Calculated properties

ωB97M-V/C-PCM//B3LYP-D4 predicts that the Si–O bond-breaking reaction of the OH⁻ anion with the titanium silicate cluster Si(OH)3-OTi(OH)3 in water (with 3 extra explicit water molecules and 1 M etchant, via an associative route) (remark: this method missed its lab check; the change with temperature is unreliable; the metal has fewer neighbors than in many solids, so may react far more easily than its film; the metal may hold too few waters; forms with a further bridge, which can be much lower, were left out) has a log10(k_Eyring/s⁻¹) per bond at 80 °C with 1 mol/L etchant of -0.2. rev-vdW-DF2//r2SCAN+rVV10 predicts that the reaction RuCp2 → C10H9Ru* + H* (by C-H scission, on the surface's metal atoms; RuCp2 = bis(cyclopentadienyl)ruthenium) at a full inhibitor layer of aniline (bound by aniline → C6H6N* + ½ H2; 4.5 per nm²) on clean TiN(100) (supercell area of 1.78 nm²) (remark: not checked against measurements; from a constrained structure, not a true saddle) has a ΔE‡ relative to the separated reactants of 3.42 eV and a shift of the transition-state energy by the inhibitor, inhibited less uninhibited surface, each at its best site of 2.59 eV. DFT-PBEsol predicts that a substitutional titanium impurity at the aluminum site (Ti_Al) in AlN (neutral charge state with 1 unpaired electron) (remark: the force constants are rough; sensitive to a small gap between the defect's levels) has an on-site force constant of Ti along the softest direction of 10.8 eV/Å², an intermediate principal value of the onsite force-constant tensor Φ_ii of the titanium atom of 14.4 eV/Å² and an on-site force constant of Ti along the stiffest direction of 26.1 eV/Å². rev-vdW-DF2 predicts that the RuO3(OH)/Ru(10-15) adsorption system (remark: this method missed its lab check) has a formation energy relative to Ru(s), H2O(g) and H2(g) of -0.67 eV.